Compound; Space group; Case; Functional; Remark; Result
beryllium- and silicon-codoped wurtzite GaN, with 12.5% and 12.5% of cation sites occupied, respectively; -; no applied stress, one quasirandom Ga36Be6Si6N48 supercell, lowest-energy route found for polarity inversion of 48 f.u., path unconstrained; GGA-PBEsol; not checked against measurements; switching barrier 93.4 meV per formula unit
monolayer TaOClBr of NbOI2 type, Cl-top and Br-bottom; -; energy-minimized from a polar starting model; r2SCAN+rVV10; it has no polar well; "lattice constant along the metal-oxygen chain axis 3.835 Å; lattice constant along the halogen-bridged axis 6.783 Å; metal dimerization (long minus short metal-metal distance across the halogen bridges) 0.937 Å"
HfF4(100) with a single HfF4 unit added; -; reaction Hf* + 4 F* + 4 C2H6(g) → Hf(C2H5)4(g) + 4 HF(g) at the added Hf atom (originally bonded to 6 F), in-plane supercell area: 1.52 nm2; ωB97M-V//r2SCAN+rVV10; r2SCAN+rVV10 missed its lab check on which materials etch; overall reaction energy per atom removed 12.11 eV
β-silicon nitride; -; P–Mg defect pair (P_Si–Mg_Si), q = 0, S = 1/2, approximately C1 symmetry; PBEsol on HSE06 geometries; -; "net spin on all the Mg atoms 0.00 electrons; net spin on all the N atoms 0.99 electrons; net spin on all the P atoms 0.00 electrons; net spin on all the Si atoms 0.01 electrons"
N2O* → NO* + N* on Ru(0001) at a precoverage of 1.3 COD per nm²; -; 1.59 nm² cell, cod: 1,5-cyclooctadiene; optB88-vdW//rev-vdW-DF2; "the same calculation in rev-vdW-DF2 missed its lab check on clean surfaces' barriers; the clean surface's value is doubtful; the clean surface's cell may differ in width"; energy of the transition state less that on the clean surface, both relative to the gas -0.17 eV
the aqueous oxidation of the Si-Si bond of SiHF2-SiH3 (a cluster model of silicon) by H2O2 with NH3; -; 3 further explicit waters, etchant at 1 mol/L, its parts already together, multistep oxidation; ωB97M-V/C-PCM//B3LYP-D4; this method missed its lab check; "Gibbs energy of the reactant complex relative to the separated reactants (25 °C) 25.5 kJ/mol; Gibbs energy of the first transition state relative to the separated reactants (Si-O forms and H transfer, 25 °C) 32.9 kJ/mol; Gibbs energy of the intermediate relative to the separated reactants (adduct, 25 °C) -7.2 kJ/mol; Gibbs energy of the second transition state relative to the separated reactants (Si-O forms, Si-Si breaks, O-O breaks and H transfer, 25 °C) 23.7 kJ/mol; Gibbs energy of the product complex relative to the separated reactants (25 °C) -568.1 kJ/mol"
the gas-phase oxidative addition WCp2 + HCl → WHCp2Cl; -; -; transition-state theory with Eckart tunneling on ωB97M-V//ωB97X-D3(BJ); "this method missed its lab check on rates; needs a change of spin, so may be far slower; overstated, as the saddle lies below the reactants; may be far slower at low pressure; strong spin-orbit coupling is left out"; "log10 of the reaction probability per collision (100 °C, triplet path, high-pressure limit) -2.3; log10 of the reaction probability per collision (200 °C, triplet path, high-pressure limit) -2.6; log10 of the reaction probability per collision (300 °C, triplet path, high-pressure limit) -2.7; log10 of the reaction probability per collision (400 °C, triplet path, high-pressure limit) -2.8"
gas-phase oxidative addition Ru(acac)2(CO) + HI → RuH(acac)2I(CO); -; acac: acetylacetonate; ωB97X-D3(BJ); a species has a lower, rearranged form; "I-H distance (broken bond, in the product) 3.78 Å; I-H Mayer bond order (broken bond, in the product) 0.00; Ru-I distance (new bond in the product) 2.66 Å; Ru-I Mayer bond order (new bond in the product) 0.94; Ru-H distance (new bond in the product) 1.60 Å; Ru-H Mayer bond order (new bond in the product) 0.66"
cadmium telluride; -; P–Ag defect pair (P_Te–Ag_Cd), charge -1, C3v symmetry, local vibrational mode: the highest of 2, 2-fold degenerate; r²SCAN; -; "share of the mode's kinetic energy (on the defect's P) 0.87; share of the mode's kinetic energy (on a Cd 2.52 Å from the defect's P) 0.04; share of the mode's kinetic energy (on a Cd 2.53 Å from the defect's P, the higher in share of 2 such) 0.04; share of the mode's kinetic energy (on a Cd 2.53 Å from the defect's P, the lower in share of 2 such) 0.04"
polar orthorhombic (Pca21) ZrO2 with La on 12.5% of the cation sites and W on 6.25% of the cation sites; -; stress-free, one quasi-random Zr26La4W2O64 cell, lowest unconstrained path found for polarization reversal in 32 formula units; r2SCAN+rVV10; -; "volume per cation site (at the transition state) 35.74 Å³; calculated band gap (at the transition state) 2.91 eV"
4H-SiC; P63mc; Ir on Si's site, 4H polytype, charge +1, on the Si site with 4 C at 1.88 to 1.89 Å, atom: Si with 4 C at 1.87 to 1.90 Å, 3.1 Å from the defect; r²SCAN; -; "Bader charge of Si (ground state) 2.73 e; change in the Bader charge of Si (from the perfect crystal) -0.01 e"
F⁻-mediated splitting of InCl2(H2O)-OIn(OH)2(H2O) (In2O3 model cluster) at its In–O bond under aqueous conditions; -; 3 additional explicit waters, etchant concentration 1 mol/L, via initial coordination of the entering group to the metal; LC-ωPBE-D3(BJ)/SMD//B3LYP-D4; "this method missed its lab check; the metal has fewer neighbors than in many solids, so may react far more easily than its film; the metal may hold too few waters; ωB97M-V's barriers on metals are below measured ones; forms with a further bridge, which can be much lower, were left out"; "Gibbs energy barrier at 25 °C (largest rise from the reactants or any minimum reached first) 40.9 kJ/mol; log10 of the Eyring rate per bond in s⁻¹ (25 °C, 1 mol/L of etchant) 5.6"